Simulation summary

LiInO [P4/mmm], +1.6% (110) biaxial strain, out-of-plane dimension fixed; r²SCAN; density of electronic states g(E) within roughly 0.2 eV on either side of the Fermi level 0.124 states/eV per atom
WRuP2Br2 [P-6m2]; rSCAN; density of electronic states g(E) within roughly 0.2 eV on either side of the Fermi level 1.113 states/eV per atom
In [Pm$\bar{3}$m]; r²SCAN; density of electronic states g(E) within roughly 0.2 eV on either side of the Fermi level 0.523 states/eV per atom; average electron speed at the Fermi level 13.74 10⁵ m/s
BiFe$_2$AsO$_6$ [R3], under biaxial strain of +2% in the (0001) plane; GGA-PBEsol; density of electronic states g(E) within roughly 0.2 eV on either side of the Fermi level 0.426 states/eV per atom; spin polarisation in the vicinity of the Fermi level -99.64 %; maximum local spin moment 3.534 μ_B; direction-averaged in-plane stress σ$_{ip}$ (positive for tension) 5.232 GPa
α-Sn [Fd-3m]; r²SCAN; density of electronic states g(E) within roughly 0.2 eV on either side of the Fermi level 0.027 states/eV per atom
Ti3Nb2N5 [R-3m], +1.6% biaxial strain in the (10-10) plane; GGA-PBE; density of electronic states g(E) within roughly 0.2 eV on either side of the Fermi level 0.421 states/eV per atom
VScBa$_2$N$_4$ [P4mm], under biaxial strain of -1.2% in the (100) plane; GGA-PBE; density of electronic states g(E) within roughly 0.2 eV on either side of the Fermi level 0.155 states/eV per atom; elastic strain energy 1.655 meV/atom; direction-averaged in-plane stress σ$_{ip}$ (positive for tension) -1.224 GPa
LaMnAsBi [I4/mmm]; r²SCAN; density of electronic states g(E) within roughly 0.2 eV on either side of the Fermi level 1.027 states/eV per atom; maximum local spin moment 3.670 μ_B